First-principles data

formula & space group & case & functional & remark & formation energy [eV] \\
\hline
ordered Si$_{0.5}$Sn$_{0.5}$ & Pmm2 & O$_\text{i}^{0}$ center, 24-atom simulation cell, Si-rich chemical potentials & HSE06 & doubtful: it includes the strain energy of another functional's geometry & -3.5 \\